According to r2SCAN+rVV10 and r2SCAN, In5As3Se3 (space group Pmm2) has a strongest infrared line of 223 cm-1, a strongest infrared line's intensity of 438 km/mol, a total infrared intensity of 2138 km/mol and a highest polar longitudinal frequency of 248 cm-1.
At the r2SCAN+U level, Ca2AlCrO5 (calcium aluminum chromium oxide) (space group Ima2) shows a rms displacement along one axis at 0 K (Ca) of 0.047 Å, a rms displacement along one axis at 0 K (Al) of 0.042 Å, a rms displacement along one axis at 0 K (Cr) of 0.036 Å and a rms displacement along one axis at 0 K (O) of 0.056 Å.
At the DFT (r2SCAN) level, CuCrTeO6 (space group P42nm) (at T = 600 K) shows a lattice thermal conductivity within one 100 nm grain (a) of 4.5 W/(m K), a lattice thermal conductivity within one 100 nm grain (b) of 4.5 W/(m K) and a lattice thermal conductivity within one 100 nm grain (c) of 4.8 W/(m K).
According to DFT (r2SCAN), yttrium oxyorthogermanate (space group P21/c) has an electron Frohlich coupling of 2.02, an electron polaron binding of 137 meV, an electron polaron mass of 0.74 m_e, a hole Frohlich coupling of 6.58 and a mean longitudinal polar phonon of 66 meV.
According to r2SCAN+rVV10 and r2SCAN, ErSCl (space group Pmmn) has a strongest infrared line of 250 cm-1, a strongest infrared line's intensity of 468 km/mol, a total infrared intensity of 985 km/mol and a highest polar longitudinal frequency of 358 cm-1.
According to DFT (r2SCAN), KCa(CO3)F (space group P-6m2) (remark: signs depend on the cell's orientation) has a piezoelectric stress coefficient (e22) of -0.27 C/m².
According to DFT (r2SCAN), Cu2SiSe2S (space group Cmc21) has a vibrational free energy (50 K) of 36 meV/atom, a vibrational free energy (100 K) of 32 meV/atom, a vibrational free energy (200 K) of 14 meV/atom, a vibrational free energy (298 K) of -15 meV/atom, a vibrational free energy (600 K) of -145 meV/atom and a vibrational free energy (1000 K) of -375 meV/atom.
According to r2SCAN+rVV10, Ba3YScS6 (barium yttrium scandium sulfide) (space group R-3c) has a mean phonon frequency (Ba) of 89 cm-1, a mean phonon frequency (Y) of 152 cm-1, a mean phonon frequency (Sc) of 224 cm-1 and a mean phonon frequency (S) of 213 cm-1.
In experiments on Cs2SnCl6 (Fm-3m), the refractive index is 1.672 (cubic, at 589 nm). At the r2SCAN and r2SCAN+rVV10 level, vacancy-ordered double perovskite cesium hexachlorostannate(IV) (space group Fm-3m) shows an electronic permittivity of 2.86, an ionic permittivity of 2.16, a refractive index of 1.69, a birefringence of 0.000, a reflectance below the gap of 0.066 and an electronic polarisability of 24.9 Å³ per formula unit.
At the DFT (r2SCAN) level, barium metatantalate (space group P-31m) (at T = 600 K) shows a median free path (heat carriers) of 4.8 nm, a median speed (heat carriers) of 2.2 km/s and a median lifetime (heat carriers) of 2.5 ps.
According to DFT (r2SCAN), Li2Sr6Cr2ON8 (space group P-1) has a rms displacement along one axis at 298 K (Li) of 0.103 Å, a rms displacement along one axis at 298 K (Sr) of 0.089 Å, a rms displacement along one axis at 298 K (Cr) of 0.065 Å, a rms displacement along one axis at 298 K (O) of 0.116 Å and a rms displacement along one axis at 298 K (N) of 0.089 Å.
At the DFT (r2SCAN) level, Cu2HfTe2Se (space group C2/m) (at T = 600 K) shows a frequency below which heat is carried in 100 nm grains (50%) of 33 cm-1 and a frequency below which heat is carried in 100 nm grains (90%) of 71 cm-1.
According to r2SCAN with spin–orbit coupling, holes in the valence band of andalusite-type Al2GeO5 has a Seebeck coefficient at 900 K (doping 1e+18 per cm³) of 787 μV/K, a Seebeck coefficient at 900 K (doping 1e+19 per cm³) of 589 μV/K, a Seebeck coefficient at 900 K (doping 1e+20 per cm³) of 390 μV/K and a Seebeck coefficient at 900 K (doping 1e+21 per cm³) of 194 μV/K.
According to DFT (r2SCAN), BaGaH5 (barium gallium hydride) (space group P21) has a formation energy of -0.34 eV per atom.
At the HSE06 with spin–orbit coupling level, Ba5BiSbO2 (space group P4/mmm) shows a undoped carriers of each sign (300 K) of 1.4e+14 per cm³, a undoped carriers of each sign (600 K) of 7.8e+16 per cm³ and a undoped carriers of each sign (900 K) of 9.8e+17 per cm³.
At the r2SCAN with spin–orbit coupling level, LaYZn2As2O2 (space group P4mm) (remark: The undoped crystal's own electrons and holes change the coefficient by 10 μV/K or more up to 10¹⁸ per cm³ at 900 K, and the second set's often at heavier doping and lower temperature too. Those values hang on the gap, and on giving electrons and holes the same relaxation time. r2SCAN usually makes a gap too narrow. HSE06 gives these bands a gap of 1.48 eV) shows a undoped Seebeck coefficient (a, 600 K) of -267 μV/K, a undoped Seebeck coefficient (a, 900 K) of -148 μV/K, a undoped Seebeck coefficient (c, 600 K) of -212 μV/K and a undoped Seebeck coefficient (c, 900 K) of -233 μV/K.